formula; space group; functional; result
intermetallic Ca2Ir7Al12; P-6; r²SCAN; "states at the Fermi level per eV per atom of its element (Ca 3d) 0.23; states at the Fermi level per eV per atom of its element (Ir 5d) 0.32; states at the Fermi level per eV per atom of its element (Al 3p) 0.25"
YVPt6; P4/mmm; r²SCAN; "mean Bader basin volume (Y) 12.0 Å³; mean Bader basin volume (V) 9.2 Å³; mean Bader basin volume (Pt) 17.8 Å³"